Computed values

AsHf₄N₂S (P6̄m2, no. 187) by PBEsol (remark: without LO-TO splitting) → ω_max(Γ) 520 cm^-1